Computed values

D022 tantalum trialuminide, vanadium replacing tantalum, 1 in every 9 substituted by PBEsol → density of states N(E) averaged over approximately E_F ± 0.4 eV 0.206 states/eV per atom
Ga3AgAu4Ca2 (P-4m2, #115) by optPBE-vdW → density of states N(E) averaged over approximately E_F ± 0.4 eV 0.408 states/eV per atom